First-principles data

formula, space group, system, functional, result
CuP2, P21/c, "temperature: 600, bands: hse06, carriers: holes, doping: 19", "AMSET without the carriers' screening of phonons (r²SCAN's bands fitted to HSE06's, with spin-orbit coupling)", "hole mobility at 600 K (AMSET) 296 cm²/Vs; μ_h (AMSET, 600 K, second-best axis) 350 cm²/Vs; relative contribution of polar optical phonons to hole scattering in the pure crystal at 600 K 55 %; intrinsic hole–polar-phonon scattering rate at 600 K 6.0 per ps; AMSET-calculated mobility at 600 K for a hole concentration of 10¹⁹ cm⁻³ 143 cm²/Vs; p-type conductivity at p = 10¹⁹ cm⁻³ and 600 K (AMSET) 229 S/cm"
titanium tantalum oxide Ti2Ta2O9, Cmmm, -, r²SCAN, volume 12.7 Å³/atom